DFT results

1. CoPtAl5 (Cm), on the lattice of CoNiAl5: HISS+SOC computed band gap 0.00 eV
2. CaC2-type strontium dicarbide, (110) biaxial strain, ε = +1.2%: HSE06 hybrid DFT computed band gap 3.02 eV
3. Sc2Ni2Si (Immm): HSE06 hybrid DFT computed band gap 0.00 eV
4. Pd4SiGe3 (Pmm2): r2SCAN meta-GGA computed band gap 0.00 eV
5. MnPtH6 (R-3): r2SCAN meta-GGA computed band gap 1.49 eV
6. Be4Se3O (Amm2): AM05 computed band gap 0.93 eV
7. KAgAlF6 (C2): DFT (PBEsol) computed band gap 0.00 eV
8. W4TiC5 (Amm2): HSEsol computed band gap 0.00 eV
9. B4P2AsSb (Pmm2): LMBJ computed band gap 1.19 eV
10. Pb3CaTe4 (Cmmm): HSE12s+SOC computed band gap 0.19 eV
11. Al2BP2As (P3m1), (0001) biaxial strain, ε = +1%: B3LYP computed band gap 2.48 eV
12. Z phase (TaCrN), (100) biaxial strain, ε = +0.5%: r2SCAN-L computed band gap 0.00 eV
13. B5PAs2Sb2 (Imm2): HSE06 hybrid DFT computed band gap 1.35 eV
14. Al4GaN3O3 (Pmm2): HSE06 hybrid DFT computed band gap 4.64 eV
15. Mg2CoAg (P4/mmm), on the lattice of Mg2PtAg: r2SCAN meta-GGA computed band gap 0.00 eV
16. Mg2Sc2Pd (I4/mmm): SCAN computed band gap 0.00 eV